| crystal | space group | method | result |
|---|---|---|---|
| ZrBe5 | P6/mmm | r2SCAN | electrons per atom (filled shells, Zr 4d) 2.9; band centre from the Fermi level (filled shells, Zr 4d) -1.98 eV |
| K3HoSi2O7 | P63/mcm | r2SCAN shifted to the HSE06 gap | refractive index at long wavelengths 1.61; electronic permittivity 2.59; refractive index at 589 nm 1.62; birefringence at long wavelengths 0.000; birefringence at 589 nm 0.001; Abbe number 62 |
| YCu3Zn | I4mm | r2SCAN | absorption of a small sphere in water (400 to 700 nm) 28 μm²/μm³; absorption of a small sphere in water (700 to 1350 nm) 2.6 μm²/μm³ |
| CsYPuBr6 | P-31c | r2SCAN+rVV10 | energy above hull 54 meV/atom; cohesive energy 3.96 eV/atom; density 4.25 g/cm³; formation energy with spin-orbit coupling -1.954 eV/atom |
| Ti2NiIr2CuAl2 | P-4m2 | r2SCAN | mean Bader basin volume (Ti) 9.0 Å³; mean Bader basin volume (Ni) 14.1 Å³; mean Bader basin volume (Ir) 26.0 Å³; mean Bader basin volume (Cu) 13.8 Å³; mean Bader basin volume (Al) 5.9 Å³ |
| LaCuSi | Immm | r2SCAN | plasma frequency 2.09 eV; rms Fermi velocity 3.30 ×10⁵ m/s; resistivity times mean free path 43.2 ×10⁻¹⁶ Ω m²; lowest plasma frequency 1.75 eV; highest plasma frequency 2.31 eV; resistivity times mean free path along best axis 40.8 ×10⁻¹⁶ Ω m² |
| Ho4Po3S4 | C2/m | r2SCAN+rVV10 | electrons per atom (filled shells, Ho 5d) 1.9; electrons per atom (filled shells, Po 6p) 4.3; band centre from the valence band top (filled shells, Po 6p) -1.93 eV; electrons per atom (filled shells, S 3p) 4.7; band centre from the valence band top (filled shells, S 3p) -2.84 eV |
| La2Pt4AgAs3 | P-4m2 | r2SCAN | reflectance (450 nm) 48 %; reflectance (550 nm) 46 %; reflectance (633 nm) 44 %; reflectance (650 nm) 45 % |
| Chevrel-phase YbMo6S8 | - | r2SCAN | calculated band gap with spin-orbit coupling 0.00 eV |
| Sc6NiSn2 | P-62m | r2SCAN | wavelength (dip in reflectance) 620 nm; reflectance (dip in reflectance) 38 % |
| AgBi2RuO8 | Cmmm | r2SCAN | elastic constant (C44) 26.1 GPa; elastic constant (C55) 55.5 GPa; elastic constant (C66) 27.1 GPa |
| Ba3In2O5F2 | I4/mmm | r2SCAN | shear modulus 39.0 GPa; Young's modulus 103 GPa; Poisson ratio 0.32; density 6.29 g/cm³; hydrostatic bulk modulus 96.0 GPa; universal anisotropy index 0.37 |
| Lu2OsB6 | Pbam | r2SCAN | bulk modulus 229 GPa |
| Sc3Mg2Rh | Cmmm | r2SCAN | interband ε2 (0.5 eV) 78; interband ε2 (0.75 eV) 45; interband ε2 (1 eV) 31; interband ε2 (1.25 eV) 27; interband ε2 (1.5 eV) 23; interband ε2 (2 eV) 15 |
| CuPtRhS4 | Imma | r2SCAN | distance to the next valence band 0.00 eV |
| BaScPuO6 | P-31c | r2SCAN+U | energy of formation -3.02 eV/atom |